DFT results

According to DFT-HSE06, CrO(OH) (Pnma) has a calculated E_g (direct) of 4.72 eV.

At the DFT-r2SCAN level, FeIrSbO6 (P-421m, #113) shows a magnetic energy difference ΔE = E_other − E_FM (lowest-energy other order) of -137 meV per magnetic atom.

According to DFT-PBE, Mg5Ag9Ga6 (I-4) has a density of 7.00 g/cc, an energy relative to competing phases of 23 meV per atom, an E_coh of 2.43 eV/atom and an electronic DOS g(E_F) of 0.28 per eV per atom.

According to DFT-r2SCAN, Li4PtSn (P6/mmm, #191) has a V/N of 15 Å^3/atom.

According to r2SCAN+U, Rb2CaCrF6 (I41md, #109) has a density of 3.81 g/cc.

At the DFT-r2SCAN level, AuIn (Cmcm) shows a K_0 of 82 GPa.

According to DFT (LDA), Cr3RhN (Pm-3m, #221) has a V/N of 10 Å^3/atom.

At the DFT-HSE06 level, NaSi2BO6 (I-4, #82) shows a calculated E_g (direct) of 7.54 eV.

At the r2SCAN+rVV10 level, K3Bi2 (C2/c, #15) shows a calculated electronic band gap of 0.0 eV.

According to r2SCAN+U+rVV10, FeTiI4 (P-1) has a V/N of 33 Å^3/atom.

According to r2SCAN+rVV10 with independent particles and HSE06's gap, Cs3Cd2F7 (I4/mmm, #139) (gap: HSE06, wavelength: 589, thickness: 500) has a spread of the absorption onset energy E_onset between polarisations of 0.07 eV, an optical absorption coefficient α at 589 nm of 0.00 per μm, an IPA optical dielectric constant of 2.43 and a V_d of 75.5.

According to r2SCAN+U, Ce3BiO4Cl4 (Pmm2, #25) (remark: the magnetic order is undecided) has a maximum on-site magnetic moment of 0.94 Bohr magnetons, a net magnetization of 0.15 T and a magnetic energy difference ΔE = E_other − E_FM (lowest-energy other order) of 0.0 meV per magnetic atom.

At the DFT-HSE06 level, HgB2S4 (I-4, #82) shows a calculated E_g (direct) of 3.11 eV.

According to DFT-r2SCAN, Co2Al3V5O20 (Cmcm, #63) has a density of 4.01 g/cc, an energy relative to competing phases of 19 meV per atom and an E_coh of 5.84 eV/atom.

At the r2SCAN+rVV10 level, NaLaSb2 (P63/mmc) shows a ΔH_f of -0.8 eV/atom.

According to DFT-PBE, TmYbPt6B2 (P4mm, #99) has a ΔH_f of -0.9 eV/atom.